Computed values

At the PBEsol level, NiScSi3 (#65) (structure optimized with r2SCAN, axes chosen so that b > a > c) shows a ballistic-limit conductance per cross-sectional area, current crossing the (001) plane of 0.460 ×10¹⁵ S/m², a ballistic-limit conductance per cross-sectional area, current crossing the (100) plane of 0.483 ×10¹⁵ S/m², a ballistic-limit conductance per cross-sectional area, current crossing the (010) plane of 0.235 ×10¹⁵ S/m², a ballistic-limit conductance per cross-sectional area, current crossing the (110) plane of 0.476 ×10¹⁵ S/m², a ballistic-limit conductance per cross-sectional area, current crossing the (101) plane of 0.445 ×10¹⁵ S/m² and a ballistic-limit conductance per cross-sectional area, current crossing the (011) plane of 0.454 ×10¹⁵ S/m².
At the r²SCAN+rVV10 level, initially bare CoSi2(111), ending in a Si-Co-Si trilayer, after adsorbing 24.6 F per nm² (1.10 nm² surface cell) (remark: a rebuilt layer, which a real surface needn't reach; from a provisional projection) shows a mean F-Si ICOHP for added F bonded to 1 Si of -8.55 eV and an ICOBI_avg (F–Si) for added F with 1 F–Si bonds of 0.65.